MoReS2Te2 (space group Imm2), W substituting for Mo, 1 in 4 | DFT-PBE | substitution energy 0.45 eV
Au-Tl compound AuTl2 (space group I4/mcm, no. 140) | DFT-r2SCAN | lattice parameter a 7.339 Å | unit-cell edge length c 5.697 Å [experiment: a = 7.07, c = 5.55 Å (CuAl2 type (C16), metastable, splat cooled)]
Pt-Ni compound PtNi2 (space group P-3m1, no. 164), (10-11)-oriented surface, 4.3-Å-thick slab | SevenNet-l3i5 (machine-learned potential) | surface energy 1.88 J m⁻²
(110)-oriented Pb2SSe surface (space group P4/mmm, no. 123), 6.0-Å-thick slab | DFT (LDA) | E_vac − E_VBM 4.53 eV
3R-CaSi2 (space group R-3m), (10-11) surface, 19.4 Å film | revPBE | near-Fermi-level density of states (DOS, window half-width ≈ 0.2 eV) 0.355 states/eV per atom
C49 HfSi2 (space group Cmcm), neutral Si vacancy (next to 4 Hf and 4 Si), 30-atom cell | WC | near-Fermi-level density of states (DOS, window half-width ≈ 0.4 eV) 0.251 states/eV per atom
Ga2AlP3 (gallium aluminum phosphide) (space group Cc, no. 9) | DFT-PBEsol | calculated bandgap 1.48 eV
Ni-Fe compound Ni3Fe, (111) thin film, about 8 Å thick, with platinum in place of the outermost nickel | DFT-PBEsol (remark: doubtful) | spin polarisation near the Fermi level -49.09 %
Co-Pd compound CoPd (space group R-3m, no. 166), (11-20)-oriented surface, 8.0-Å-thick slab | DFT-PBE | WF 4.56 eV
Ru-Cu-Al compound RuCuAl4 (space group R-3m, no. 166), (11-20)-oriented surface, 4.1-Å-thick slab | revPBE | near-Fermi-level density of states (DOS, window half-width ≈ 0.2 eV) 0.752 states/eV per atom
AlGaSbBi (space group I212121, no. 24) | PBEsol+D3(BJ) | calculated bandgap 0.00 eV
InN (indium nitride), (11-20)-oriented surface, 7.1-Å-thick slab | PBE+rVV10L | calculated bandgap 0.52 eV [experiment: bulk InN (P63mc): band gap 0.7 eV (approximate)]